First-principles data

With HSE, we obtain for Ag on Zn's site next to S on O's site in wurtzite ZnO [P63mc] (charge 0, spin 1/2, about C3v symmetry, nucleus: S with 3 Zn at 2.27 Å and 1 Ag at 2.32 Å, part of the defect, 2.32 Å from the atom with the most spin) (remark: the isotropic part lacks core polarization) an isotropic hyperfine parameter a for ³³S of 47.5 MHz and a ³³S anisotropic hf interaction constant b (A_parallel = a_iso + 2b) of 33.3 MHz.
Calculations on S on N's site next to a vacancy of Ga in wurtzite GaN [P63mc] (charge 0, spin 1, about C1 symmetry, nucleus: S with 3 Ga at 2.25 to 2.29 Å, part of the defect, 3.07 Å from the atom with the most spin) with r2SCAN on HSE06 geometries (remark: the isotropic part lacks core polarization) yield an isotropic hyperfine parameter a for ³³S of 16.0 MHz and a ³³S anisotropic hf interaction constant b (A_parallel = a_iso + 2b) of 2.17 MHz.
With PBEsol on HSE06 geometries, we obtain for a complex of platinum on a lattice site and sulfur on a lattice site in silicon-I (charge +1, spin 1/2, about C1 symmetry, nucleus: S with 3 Si at 2.33 Å and 1 Pt at 2.45 Å, part of the defect, 2.45 Å from the atom with the most spin) (remark: rough, as it's sensitive to the k-mesh; the isotropic part lacks core polarization) an isotropic hyperfine parameter a for ³³S of 33.0 MHz and a ³³S anisotropic hf interaction constant b (A_parallel = a_iso + 2b) of -0.47 MHz.
Calculations on a complex of sulfur on the oxygen site and an oxygen-site vacancy in monoclinic hafnium oxide [P21/c, no. 14] (charge +1, spin 1/2, on the O site with 3 Hf at a mean 2.08 Å and the O site with 3 Hf at a mean 2.08 Å, about C1 symmetry, nucleus: S with 4 Hf at 2.37 to 2.94 Å, part of the defect, 3.82 Å from the atom with the most spin) with r2SCAN on HSE06 geometries (remark: the isotropic part lacks core polarization) yield an isotropic hyperfine parameter a for ³³S of 36.8 MHz and a ³³S anisotropic hf interaction constant b (A_parallel = a_iso + 2b) of 3.13 MHz.